Calculated properties

With r²SCAN+rVV10, we obtain for a GaSe/BiOI heterobilayer an adhesion energy of 11.54 meV Å⁻², an interlayer distance d of 3.627 Å and an interface dipole of 0.041 eV.

Calculations on a KZnF₃(100)/Rb₂Se₃(010) junction with r²SCAN+rVV10 yield an interfacial work of separation of 0.73 J m-2, a shortest distance across the interface of 2.56 Å and an interface dipole of 1.88 eV.

With r²SCAN, we obtain for Ir in place of Ni at the interface of NiSi2(001) on Si(001) (0.84×10¹⁴ per cm²) (remark: an idealized interface; this method failed its lab check) an interfacial segregation energy relative to bulk NiSi₂ of 0.17 eV and an electron Schottky barrier height shift, doped minus undoped of 0.00 eV.

Calculations on substitutional P on the Si site at the 4H-SiC(0001)/SiO₂ interface (1.74×10¹⁴ per cm²) with r²SCAN (remark: includes band bending; an idealized interface; this method failed its lab check) yield an upward shift of the SiO₂ band edges relative to those of SiC caused by the dopant of -0.74 eV.

With r²SCAN with hybrid band edges, we obtain for amorphous Hf₀.₈Y₀.₂O₁.₃₈N₀.₃₅ deposited on GaN (remark: a learned potential made the glass) a valence band lineup (semiconductor measured from the insulator) of 0.176 eV.

With r²SCAN+rVV10, we obtain for an InSe/SnSe heterobilayer an adhesion energy of 16.48 meV Å⁻², an interlayer distance d of 3.361 Å and an interface dipole of 0.025 eV.

Calculations on a CoGa(110)/LaZn₅(10-10) junction with r²SCAN+rVV10 yield an interfacial work of separation of 2.82 J m-2, a shortest distance across the interface of 2.36 Å and a contact potential difference of 0.94 eV.

Calculations on P63mc BeO(11-20) on I-42d SiO2(101) with r²SCAN+rVV10 with HSE06 band edges yield a valence band lineup (film measured from the substrate) of 0.03 eV and a conduction band lineup (film measured from the substrate) of 1.80 eV.

Calculations on the crystalline Zr₃HfN₄/amorphous HfO₂ interface with r²SCAN (remark: a learned potential made the glass) yield a Φm,vac (separated metal slab) of 2.256 eV and an unrelaxed work of separation of 2.208 J m-2.

With r²SCAN+rVV10, we obtain for a cubic La(111)/monoclinic ZrO₂(110) junction (remark: this method failed a lab check: work of separation) an interfacial work of separation of 1.67 J m-2.

With r²SCAN+rVV10 with HSE06 band edges, we obtain for an AlInP₂(001) [zincblende (100)]/YCuS₂(100) stack a valence band lineup (film measured from the substrate) of 0.67 eV and a conduction band lineup (film measured from the substrate) of 0.20 eV.

Calculations on monolayer WSe2 on VS2 with r²SCAN+rVV10 yield an unrelaxed work of separation W_sep of 0.325 J m-2, a monolayer–substrate separation of 3.326 Å, a contact work function of 5.677 eV and a vacuum level (VL) shift due to the added sheet of -0.439 eV.